Calculated properties

AgHfS6Ti2(0001) slab (P-31m), slab: large by RPBE -> E_ads(F) from RPBE 0.29 eV
Co4NiTe10(001) slab (C2/m), slab: large by RPBE -> E_ads(F) from RPBE 0.28 eV
Ni5Te3(001) slab (Pmmn), slab: large by RPBE -> E_ads(F) from RPBE 0.22 eV